First-principles data

formula & system & theory & remark & core-level O 1s binding energy (from the vacuum level of the adsorbate-free surface, calibrated to one measured line) [eV] & core-level O 1s binding-energy shift (relative to the substrate's own line) [eV] & initial-state part of the O 1s shift (relative to the substrate's own line) [eV] & final-state (screening) part of the O 1s shift (relative to the substrate's own line) [eV] \\
\hline
(101) surface of α-cristobalite SiO₂ with a single-silanol density of 4.9 nm⁻² & surface O atom (bonded to Si, and to Si of the adsorbate; 0.1 Å above the adsorbate-free surface's top heavy atom) beside the adsorbed product of the step O-SiH(NMe2)2* + H2O → O-SiH(NMe2)(OH)* + HNMe2 (earlier: SiH(NMe2)3 binds at O-H and loses NMe2 as HNMe2), surface concentration Γ = 0.61 nm⁻² & r²SCAN ΔSCF on r²SCAN+rVV10 geometries & its lab check passed, but had no case like this; the product may have lower forms & 537.82 & -0.15 & -0.20 & 0.05 \\